DFT results

| formula | system | functional | remark | result |
|---|---|---|---|---|
| alpha-cristobalite SiO2 (101) surface carrying 4.9 × 10¹⁴ single silanols/cm² | band of the O-H stretch of weakly hydrogen-bonded OH2 bonded to Y (one mode per cell) at the reacting site after the step Y-O-H* + HfCl4 → Y-O-HfCl3* + HCl (earlier: YCp3 binds at O-H and loses Cp as CpH, then H2O replaces the grafted group's Cp with OH, releasing CpH (twice)), lateral cell size 1.6 nm² | GGA-PBEsol | another conformer than in r2SCAN+rVV10; one OH had gained or lost an atom beforehand, which the equation doesn't show; the product may have lower forms | avg. bond length (stretching bonds) 0.979 Å |
| Mn-substituted GaN (P63mc, Ga-site dopant fraction 2.78%, dopant concentration 1.2×10²¹ cm⁻³) | neutral dopant in a 3m configuration, repeated periodically, cell clamped at the dopant-free r2SCAN lattice, SO coupling ignored | TASK on r²SCAN geometries | not checked against measurements; the valence band edge is ill-defined | theoretical centroid of the majority-spin Mn d-derived in-gap level, measured from the valence band maximum 0.86 eV; theoretical E_min(Mn d, majority spin, gap) − E_VBM 0.63 eV; theoretical top of the majority-spin-channel Mn d defect band in the gap, referenced to the VBM 1.12 eV; occupancy of the majority-spin Mn d-like gap state 68 %; manganese share of the majority-spin Mn d band in the band gap 49 % |
| F on O's site in amorphous In-Zn oxide (In:Zn = 2:1) | mean over 3 sites with 3 In + 1 Zn around the replaced O | HSE06 | a learned potential made the glass; not checked against measurements; the sites that gave a value needn't be typical; some of the neutral vacancies are shallow in r2SCAN, and may ionise in a larger cell | Fermi level, counted upwards from the conduction band minimum, at which the ion takes two electrons and parts into a neutral O vacancy and a distant ion (charge +1) 1.11 eV |
| hafnon (hafnium(IV) silicate) | N_O–Si_Hf pair, charge 0, spin 1/2, about Cs symmetry, nucleus: O with 1 Si at 1.59 Å and 1 Hf at 1.99 Å, 2.83 Å from the atom with the most spin, mean of 2 alike | r²SCAN on HSE06 geometries | in a test radical the isotropic part was over 25% off the all-electron value | isotropic ¹⁷O HFCC -2.37 MHz; anisotropic ¹⁷O hyperfine coupling constant b (A∥ = a + 2b) -1.90 MHz |